Calculated properties

LAK run on Mo on Al's site in a stack of amorphous Al2O3 between Mo(110) electrodes, 9.0 Å from the electrode's outer plane at interface 1, in the amorphous Al2O3, at a site bonded to 4 O, 8.9×10¹³ per cm² (remark: one site in one model) finished: charge state at the electrode's Fermi level = 0.00 e
HSE06 run on an O vacancy in a stack of monoclinic HfO2(001) between TaC(001) electrodes, 4.7 Å from the electrode's outer plane at interface 2, in the monoclinic HfO2, at a site bonded to 3 Hf, 7.5×10¹³ per cm² (remark: one site in one model; the charge is unsure) finished: charge state at the electrode's Fermi level = 1 e